## AuNaTe2 [#12]
PBEsol results
volume per atom: 31.2 Å^3/atom